Simulation summary

formula  space group  system  functional  remark  result
m-hafnia  -  N_i–Ti_Hf, M_tot = 0 μ_B at q = +1, M_tot = 1 μ_B at q = 0, metastable state at q = +1  HISS  a lower electronic state was found; one charge is never the lowest (negative U); such values missed their lab check  relaxation energy (charge +1, from the geometry of charge 0) 1.42 eV; Huang Rhys factor (charge +1, from the geometry of charge 0) 33; effective phonon energy (charge +1, along the +1/0 configuration coordinate) 39 meV; relaxation energy (charge 0, from the geometry of charge +1) 1.40 eV; Huang Rhys factor (charge 0, from the geometry of charge +1) 34; effective phonon energy (charge 0, along the +1/0 configuration coordinate) 36 meV
4H-SiC  P63mc  C on Si's site next to F on C's site, on the hexagonal site of Si and the quasi-cubic site of C, net spin 1 μB at charge 0 and 0 μB at charge -1  DFT-HSE06  such values missed their lab check  relaxation energy (charge 0, from the geometry of charge -1) 0.64 eV; Huang Rhys factor (charge 0, from the geometry of charge -1) 9.9; effective phonon energy (charge 0, along the 0/-1 configuration coordinate) 60 meV; relaxation energy (charge -1, from the geometry of charge 0) 0.38 eV; Huang Rhys factor (charge -1, from the geometry of charge 0) 6.7; effective phonon energy (charge -1, along the 0/-1 configuration coordinate) 48 meV
rutile TiO2  P42/mnm  Cu on Ti's site, net spin 2 μB at charge -1 and 1 μB at charge -2  DFT-r2SCAN  depends on the cell's size; such values missed their lab check  relaxation energy (charge -1, from the geometry of charge -2) 0.63 eV; Huang Rhys factor (charge -1, from the geometry of charge -2) 12; effective phonon energy (charge -1, along the -1/-2 configuration coordinate) 42 meV; relaxation energy (charge -2, from the geometry of charge -1) 0.62 eV; Huang Rhys factor (charge -2, from the geometry of charge -1) 11; effective phonon energy (charge -2, along the -1/-2 configuration coordinate) 42 meV
wurtzite AlN  P63mc  Sb on N's site, net spin 0 μB at charge +6 and 1 μB at charge +5  DFT-r2SCAN  one charge is never the lowest (negative U); an unsure charge correction; such values missed their lab check  relaxation energy (charge +6, from the geometry of charge +5) 1.00 eV; Huang Rhys factor (charge +6, from the geometry of charge +5) 29; effective phonon energy (charge +6, along the +6/+5 configuration coordinate) 29 meV; relaxation energy (charge +5, from the geometry of charge +6) 1.08 eV; Huang Rhys factor (charge +5, from the geometry of charge +6) 32; effective phonon energy (charge +5, along the +6/+5 configuration coordinate) 29 meV